SiC (silicon carbide) (No. 186), V dopant on the Si sublattice at the C core of the 30° Shockley partial on the basal plane, 4H polytype, Burgers vector 1/3⟨1-100⟩, line along ⟨11-20⟩, glide plane (0001), core structure: glide set, with its core atoms paired along the line, one defect per 12.3 Å of line / r2SCAN (remark: this method missed its lab check in Si) / defect–dislocation binding energy at EF = EV + 0.44 eV, positive for attraction 0.41 eV / defect–dislocation binding energy at EF = EV + 1.85 eV, positive for attraction 1.13 eV